Computed values

We ran SevenNet-0 (machine-learned potential) on a (111)-oriented surface of awaruite (FeNi3) (6.0 Å film) and found that its surface energy is 1.7 J/m².
We ran DFT (LDA) on a (001)-oriented surface of fcc lithium (17.2 Å film) and found that its surface energy is 0.6 J/m².